Calculated properties

## monoclinic PtAuZn$_{4}$ [C2/m]
r2SCAN results
field gradient Vzz (Pt): 8.73 ×10²¹ V/m²
field gradient's asymmetry (Pt): 0.10
field gradient Vzz (Au): 11.0 ×10²¹ V/m²
field gradient's asymmetry (Au): 0.64
quadrupole coupling size (Au): 145 MHz
highest NQR line (Au): 77.3 MHz

## Sc4Ir7Si6 [Im-3m]
r2SCAN results
lowest plasmon: 19.83 eV

## NaAu2 [Fd-3m], 197Au Mössbauer spectrum
r2SCAN results
quadrupole splitting (Au): -3.18 mm/s
field gradient Vzz (Au): -30.0 ×10²¹ V/m²
field gradient's asymmetry (Au): 0.00

## tetragonal Ag$_{5}$CuF$_{8}$ [I-4]
r2SCAN results
rms displacement along one axis at 0 K (Ag): 0.050 Å
rms displacement along one axis at 0 K (Cu): 0.049 Å
rms displacement along one axis at 0 K (F): 0.074 Å

## orthorhombic Sr$_{4}$Ir [Cmce]
r2SCAN+rVV10 results
net spin moment (with spin-orbit coupling): 0.26 μB per formula unit

## rhombohedral Rh$_{2}$(SO$_{4}$)$_{3}$ (rhodium sulphate) [R-3], at 600 K
r2SCAN results
lattice thermal conductivity (a): 1.6 W/(m K)
lattice thermal conductivity (b): 1.6 W/(m K)
lattice thermal conductivity (c): 1.6 W/(m K)

## RbCu2VS4 [Ama2], Dy on Cu's site, site 4b at 0.25 0.4 0.25
r2SCAN with HSE06 band edges results
remark: further charges may be stable
zero phonon line (hole capture at charge 0): 1.18 eV
relaxation energy (hole capture at charge 0): 0.31 eV
mean phonon energy (hole capture at charge 0): 30 meV
emission peak if radiative (hole capture at charge 0): 0.87 eV
emission width at 300 K (hole capture at charge 0): 0.31 eV

## tetragonal CaAu$_{2}$F$_{8}$ [I422], Mössbauer signal from 197Au nuclei
r2SCAN results
quadrupole splitting (Au): -2.64 mm/s
field gradient Vzz (Au): -24.9 ×10²¹ V/m²
field gradient's asymmetry (Au): 0.03

## palmierite (potassium lead sulfate), Cl dopant on an O site ($\mathrm{Cl_{O}}$), site 6c at 0 0 0.33, in the growth that favours it most
r2SCAN with HSE06 band edges results
formation energy with Fermi level at valence band top (charge 0): 1.99 eV

## Sr2AuSn [P4/mmm]
r2SCAN results
field gradient Vzz (Au): 2.68 ×10²¹ V/m²
field gradient's asymmetry (Au): 0.00

## gamma-CuBr [F-43m], on the r2SCAN structure
G0W0 and the Wannier-Mott model, for the lowest exciton, which may be dark or indirect results
remark: with the binding by the Wannier–Mott model
calculated optical gap: 2.37 eV
measured: band gap 3.07 eV (zinc blende, 0 K, direct)

## Ta5W2 [R-3m]
r2SCAN results
permittivity at 633 nm (ε1): 0.54

## Tm2Ti2O7 [Fd-3m], Al on Ti's site, in the growth that favours it most
r2SCAN with HSE06 band edges results
formation energy with Fermi level in mid gap: 0.22 eV

## amorphous N$_{57.14}$Si$_{42.86}$, Co dopant on a Si site ($\mathrm{Co_{Si}}$), mean over sites
HSE06 results
remark: this method failed its lab check in oxides; a learned potential made the glass; only 1 of 6 sites gave a value
effective correlation energy U (charge -1): 1.55 eV

## BaIrCl6 [C2/c]
r2SCAN+rVV10 shifted to the HSE06 gap results
direct absorption at 589 nm: 11 per μm

## La3SbO3 [C2/m], Zr on La's site, site 4i at 0.13 0 0.9, in the growth that favours it most
r2SCAN with HSE06 band edges results
remark: further charges may be stable
formation energy with Fermi level at valence band top (charge +1): 0.53 eV